{"compound": "K7NbAs4", "space_group": "No. 31", "system": "neutral K monovacancy (VK) (3-fold site), 24-atom supercell, referenced to the pure elements", "method": "DFT-HSE06", "remark": "doubtful: it includes the strain energy of another functional's geometry", "E_f [eV]": 1.22}
{"compound": "Y8ZnTe4Se3", "space_group": "No. 166", "system": "neutral interstitial Te (Te_i), 32-atom supercell, referenced to the pure elements", "method": "DFT-HSE06", "remark": "doubtful: it includes the strain energy of another functional's geometry", "E_f [eV]": 1.01}
{"compound": "Sc2Al3N5", "space_group": "Imm2", "system": "neutral Sc vacancy, 50-atom cell, from the pure elements", "method": "r2SCAN+D3(BJ)-ATM", "E_f [eV]": 9.37}
{"compound": "YPdZnGe2", "space_group": "No. 119", "system": "neutral Ge-on-Pd antisite defect (GePd), 25-atom supercell, referenced to the pure elements", "method": "DFT-PBEsol", "E_f [eV]": 2.86}
{"compound": "Ti2Nb3Ta2C7", "space_group": "No. 8", "system": "neutral C monovacancy (VC) (site 3 of 7), 42-atom supercell, referenced to the pure elements", "method": "SevenNet-0 (machine-learned potential)", "E_f [eV]": 0.54}
{"compound": "LiSr4B3N6", "space_group": "No. 229", "system": "neutral Sr monovacancy (VSr), 28-atom supercell, referenced to the pure elements", "method": "r2SCAN+D3(BJ)-ATM", "E_f [eV]": 7.13}
{"compound": "Rb2NaTlF6", "space_group": "Fm-3m", "system": "neutral Tl-on-Rb antisite, 40-atom cell, from the pure elements", "method": "DFT-PBEsol", "E_f [eV]": 2.34}
{"compound": "Cd8SSeTe6", "space_group": "R3m", "system": "neutral Cd vacancy (site 5 of 8), 48-atom cell, from the pure elements", "method": "DFT-r2SCAN", "E_f [eV]": 2.98}
{"compound": "cubic Laves phase HfMo2", "system": "neutral Mo monovacancy (VMo), 24-atom simulation cell, Hf-rich chemical potentials", "method": "DFT-PBEsol", "E_f [eV]": 3.16}
{"compound": "Ba5Au2Ga", "space_group": "No. 140", "system": "neutral Ba monovacancy (VBa) (8-fold site), 32-atom supercell, referenced to the pure elements", "method": "BEEF-vdW", "remark": "doubtful: it includes the strain energy of another functional's geometry", "E_f [eV]": 0.96}
{"compound": "Y4AuAl3", "space_group": "P4/mmm", "system": "neutral Y vacancy (14-fold site), 32-atom cell, from the pure elements", "method": "DFT-PBEsol", "E_f [eV]": 1.61}
{"compound": "Hf6GaBi2", "space_group": "No. 189", "system": "neutral Hf-on-Bi antisite defect (HfBi), 27-atom supercell, referenced to the pure elements", "method": "DFT-r2SCAN", "E_f [eV]": 2.47}
{"compound": "HfPd5Zn", "space_group": "No. 123", "system": "neutral Zn-on-Hf antisite defect (ZnHf), 28-atom supercell, referenced to the pure elements", "method": "r2SCAN+D3(BJ)-ATM", "E_f [eV]": 2.65}
{"compound": "Ni7Au2", "space_group": "No. 162", "system": "neutral Au monovacancy (VAu), 27-atom simulation cell, Au-rich chemical potentials", "method": "DFT-HSE06", "remark": "doubtful: it includes the strain energy of another functional's geometry", "E_f [eV]": 0.39}
{"compound": "CaPbTi2O6", "space_group": "No. 38", "system": "neutral Ti-on-Ca antisite defect (TiCa), 40-atom supercell, referenced to the pure elements", "method": "MACE-MPA-0+D3(BJ) (machine-learned potential)", "E_f [eV]": 2.37}
{"compound": "Y2CI2", "space_group": "No. 164", "system": "neutral C monovacancy (VC), 45-atom supercell, referenced to the pure elements", "method": "rVV10", "remark": "doubtful", "E_f [eV]": 1.13}
{"compound": "YNi3Si3", "space_group": "I4/mmm", "system": "neutral Ni vacancy (5-fold site), 28-atom cell, from the pure elements", "method": "DFT-HSE06", "remark": "doubtful: it includes the strain energy of another functional's geometry", "E_f [eV]": 2.33}
{"compound": "Ru5Rh", "space_group": "No. 187", "system": "neutral Ru monovacancy (VRu) (site 1 of 3), 54-atom simulation cell, Rh-rich chemical potentials", "method": "DFT-HSE06", "remark": "doubtful: it includes the strain energy of another functional's geometry", "E_f [eV]": 3.20}
{"compound": "Pd2O3", "space_group": "Cmmm", "system": "neutral Pd interstitial, 30-atom cell, Pd-rich", "method": "DFT-PBEsol", "remark": "doubtful: two programs disagree under PBEsol", "E_f [eV]": 2.76}
{"compound": "V3GaN", "space_group": "No. 63", "system": "neutral Ga monovacancy (v_Ga), 30-atom supercell, referenced to the pure elements", "method": "DFT-HSE06", "remark": "doubtful: it includes the strain energy of another functional's geometry", "E_f [eV]": 2.97}
{"compound": "RbSbTe2", "space_group": "No. 160", "system": "neutral F in an interstitial position (F_i), 28-atom supercell, referenced to the pure elements", "method": "DFT (LDA)", "remark": "doubtful: it includes the strain energy of another functional's geometry", "E_f [eV]": -3.04}
{"compound": "Mo6CoPt", "space_group": "P4/mmm", "system": "neutral Co-on-Mo antisite (next to 2 Co, 8 Mo and 2 Pt), 32-atom cell, from the pure elements", "method": "DFT-HSE06", "remark": "doubtful: it includes the strain energy of another functional's geometry", "E_f [eV]": 0.48}
{"compound": "MgY2In9", "space_group": "No. 123", "system": "neutral Y-on-In antisite defect (YIn) (site 1 of 4), 24-atom supercell, referenced to the pure elements", "method": "DFT-HSE06", "remark": "doubtful: it includes the strain energy of another functional's geometry", "E_f [eV]": -0.88}
{"compound": "Hf3TaS2Se6", "space_group": "No. 10", "system": "neutral Se-on-S antisite defect (SeS), 36-atom supercell, referenced to the pure elements", "method": "rVV10", "E_f [eV]": 0.62}